First-principles data

At the MACE-MPA-0 (machine-learned potential) level, RuMo3N4 in P-6m2 (remark: without LO-TO splitting) shows a highest phonon wavenumber at q = 0 (without LO–TO splitting) of 588 cm^-1.